## step NH$_{3}$* + Cl* → NH$_{2}$* + HCl* on Mo(321) with a preadsorbed Cl coverage of 7.2 nm⁻², 1.11 nm² cell
RPBE//rev-vdW-DF2 results
remark: the barrier may be too high, as the path starts above the reactants' lowest state; the layer rearranges into a higher form than its reference, and a lower one may exist; it binds differently on the clean surface
energy of the transition state less that on the clean surface, both relative to the gas: 0.98 eV

## HI* → H* + I* on Cl-precovered Ru(0001) (6.9 Cl/nm²), 1.02 nm² cell
optB88-vdW//rev-vdW-DF2 results
remark: the same calculation in rev-vdW-DF2 missed its lab check on clean surfaces' barriers; the clean surface's value is doubtful
energy of the transition state less that on the clean surface, both relative to the gas: 0.67 eV